Simulation summary

Formula, Case, Method, Remark, Result
anatase TiO2 co-doped with 2 Y and 1 Mo on Ti sites per 8 formula units, "minimum-energy configuration among those examined, symmetry P1, at zero applied stress", r2SCAN+rVV10, not checked against measurements; the anatase cell is partly reconstructed, average Ti bond length 1.927 angstrom; effective number of neighbours coordinating titanium 5.5; average Y bond length 2.297 angstrom; effective number of neighbours coordinating yttrium 6.6; average Mo bond length 1.841 angstrom; effective number of neighbours coordinating molybdenum 4.9
baddeleyite-type TiO2 with 6 Zr for Ti in 8 formula units, "single SQS, zero stress, space group P1", r2SCAN+rVV10, not checked against measurements; the baddeleyite-type cell's phonons weren't tested, average Ti bond length 2.019 angstrom; effective number of neighbours coordinating titanium 6.1; average Zr bond length 2.132 angstrom; effective number of neighbours coordinating zirconium 6.7
In-doped rutile TiO2 with 2 In replacing Ti and 1 O vacancy per 8 formula units, "lowest-energy atomic arrangement found, Imm2 after optimization at zero stress", r2SCAN+rVV10, not checked against measurements, average Ti bond length 1.912 angstrom; min. Ti bond length 1.764 angstrom; effective number of neighbours coordinating titanium 5.1; largest deviation of Ti from its ideal lattice site 0.43 angstrom; average In bond length 2.152 angstrom; min. In bond length 2.136 angstrom
brookite TiO2 supercell of 16 formula units with 2 Ti replaced by Sc and 1 O removed, "minimum-energy configuration among those examined, symmetry P1, at zero applied stress", r2SCAN+rVV10, not checked against measurements; the brookite cell's phonons weren't tested, average Ti bond length 1.924 angstrom; effective number of neighbours coordinating titanium 5.4; average Sc bond length 2.083 angstrom; effective number of neighbours coordinating scandium 5.9